DFT results

1. Sc2InAlO6 (R3, #146), +2% isotropic strain within the (0001) plane: GGA-PBEsol conduction-band effective mass 0.48 m0
2. K3SbBi2O9 (P4/mmm, #123): r²SCAN V/N 13.9 Å^3/atom
3. KLiCu2Te2 (P-3m1): GGA-PBE conduction-band effective mass 0.16 m0
4. Nb3CN2 (P-6m2, #187), -4.5% isotropic strain within the (0001) plane: GGA-PBE lattice parameter a 2.857 Å, c-axis lattice parameter 8.750 Å, density ρ 8.560 g cm⁻³, mean NN distance 2.190 Å, minimum first-shell distance around C 2.194 Å, largest C–ligand distance in the first coordination shell 2.194 Å